trigonal Li₃Pd₄In₄ (P3m1, No. 156) was studied in r²SCAN+rVV10, where its theoretical density equals 7.90 g/cc, its cohesive energy equals 3.56 eV atom⁻¹ and its DOS at EF equals 0.347 per eV per atom.